DFT results

crystal & case & method & remark & thermal enthalpy contribution to the Gibbs free energy of activation at 25 °C [kJ mol⁻¹] \\
\hline
Si–O bond rupture in Si(OH)F₂-OH on reaction with HF in aqueous medium & 3 further explicit waters, etchant at 1 mol/L, associative path & ωB97M-V/SMD//B3LYP-D4 & this method missed its lab check & -0.9 \\